Calculated properties

According to HSE06, ScNiBi2 in P4/nmm has a theoretical E_gap of 0.00 eV. According to HISS, Ni8B3C in #89 ((110) in-plane biaxial strain of +2.4%, no out-of-plane cell relaxation) has a N(E) within ~0.4 eV of E_F of 0.330 states/eV per atom, an E(ε) − E(0) of 17.14 meV per atom and a ⟨σ_∥⟩ (tension positive) of 12.80 GPa. According to PBEsol, orthorhombic LaTiO3 in Pnma (+1.6% uniaxial strain along [001], other dimensions held) has a N(E) within ~0.4 eV of E_F of 0.477 states/eV per atom, an E(ε) − E(0) of 2.599 meV per atom and a uniaxial tensile stress (negative in compression) of 4.404 GPa. According to r2SCAN, Ba3Ga4Sn2 in #12 has a N(E) within ~0.2 eV of E_F of 0.377 states/eV per atom. According to PBEsol, HfMoCN in #160 has a formation energy per atom of -0.84 eV/atom. According to CHGNet 0.3.0 (machine-learned potential), CoMn2NbO6 in #1 (remark: without LO-TO splitting) has a top zone-centre optical mode of 618 cm^-1. According to r2SCAN, Sr4As2O in #107 has a formation energy per atom of -1.87 eV/atom. At the PBEsol level, SiGeS4 in #82 (-2% biaxial strain parallel to (100)) (remark: doubtful) shows a hole eff. mass (directional harmonic avg.) of 0.998 m_0.